- monoclinic Tl2SrPuS4 (P2/m, no. 10): r2SCAN+rVV10 magnitude of ms(Pu) with SOC 3.86 μ_B
- tetragonal La2Pd4Ga3Sb (P-4m2, no. 115): r²SCAN principal component of the electric field gradient at the lanthanum site -2.73 ×10²¹ V/m², ηQ(La) 0.98, absolute value of the nuclear quadrupole coupling constant of lanthanum 13.6 MHz, highest zero-field quadrupole resonance frequency of the La nuclei 2.61 MHz, principal component of the electric field gradient at the antimony site -15.3 ×10²¹ V/m², ηQ(Sb) 0.00
- tetragonal BaIn11 (I41/amd, no. 141): r²SCAN mean Bader charge on barium atoms 1.29 e, mean Bader charge on indium atoms -0.12 e
- monoclinic Mn2Au8Al (C2/m, no. 12): r²SCAN mean Mn Bader volume 11.2 Å^3, mean Au Bader volume 19.4 Å^3, mean Al Bader volume 7.9 Å^3
- MgMnI4 (R-3m): r2SCAN+U+rVV10 magnitude of ms(Mn) with SOC 4.63 μ_B, spin contribution to the total magnetic moment with SOC 5.00 μB per formula unit
- triclinic Ba2PN3 (P-1, no. 2): r²SCAN electron effective mass at 9° from the normal to the ac plane 0.43 m0, electron effective mass at 19° from the normal to the ab plane 0.88 m0, effective mass of electrons at an angle of 10° to the crystallographic a axis 2.3 m0
- triclinic Tl2PbVCl6 (P-1, no. 2): r2SCAN+U+rVV10 volume per atom 27.9 Å³ per atom
- orthorhombic Sr2YZn4Si4 (Immm, no. 71): r²SCAN DOS at the Fermi level 0.35 per eV per atom
- tetragonal Ni2InGa (P4/mmm, no. 123): r²SCAN mean Ni Bader volume 12.8 Å^3, mean In Bader volume 16.5 Å^3, mean Ga Bader volume 12.0 Å^3
- monoclinic Li2Tl2NpTe4 (C2/m, no. 12): r2SCAN+rVV10 shifted to the HSE06 gap index of refraction at 589 nm for light polarized 29° from the c-axis 2.93, refractive index for 589 nm light polarised at an angle of 21° to the b-axis 3.05, index of refraction at 589 nm along a principal axis tilted 53° from a 3.20
- tetragonal Ba4Ga4Al (P42/n, no. 86): r²SCAN highest zero-field quadrupole resonance frequency of the Ga nuclei 8.70 MHz, ηQ(Al) 0.00
- tetragonal RhPtAu2 (P4mm, no. 99): r²SCAN elastic stiffness constant C11 286 GPa, elastic stiffness constant C12 126 GPa, elastic stiffness constant C13 170 GPa, elastic stiffness constant C33 228 GPa, elastic stiffness constant C44 50.8 GPa, elastic stiffness constant C66 48.7 GPa